Calculated properties

Q: What does PBEsol give for monoclinic Zn₄Cu₂Au₄ZrHf (C2/m)?
A: The density of states within about 0.4 eV of the Fermi level is 0.500 states/eV per atom, the shear modulus (Hill average) is 23.86 GPa, the Young's modulus (Hill average) is 67.76 GPa, the highest zone-centre vibration of the computed cell is 205.2 cm⁻¹, the Poisson's ratio (Hill average) is 0.420 and the longitudinal speed of sound in a polycrystal is 3.712 km/s.

Task: estimate the TM result for monoclinic WMoTa₁₀ (C2/m) (ε_biax = -1.5% in the (001) plane).
Answer: density of states within about 0.4 eV of the Fermi level 1.099 states/eV per atom